First-principles data

Q: What does GGA-PBE give for a free-standing 2D crystal of CdNiTiTe4 (in-plane ε_xx = ε_yy = +0.5%) (remark: doubtful)?
A: The work function is 4.61 eV.

Task: estimate the GGA-PBEsol result for a free-standing 2D crystal of ZrSnSe4 (in-plane ε_xx = ε_yy = +2%).
Answer: work function 5.99 eV

Task: estimate the LDA result for a sheet of GeBi2Te4 (+6% biaxial strain in its plane) (remark: doubtful).
Answer: work function 5.79 eV

Task: estimate the GGA-PBE result for a free-standing 2D crystal of VSnS2Se2 (-0.75% in-plane uniaxial strain perpendicular to the shortest lattice vector).
Answer: work function 5.65 eV